First-principles data

| Compound | Space group | Functional | Remark | Harmonic average of the effective mass of holes over crystal directions [mₑ] |
|---|---|---|---|---|
| YInScAlN$_{4}$ | Cm, monoclinic | r2SCAN meta-GGA | doubtful | 2.085 |